Calculated properties

With HSE12s+SOC, we obtain for hafnium indium nitride (Hf₂InN) (space group No. 194) a theoretical band gap of 0.00 eV.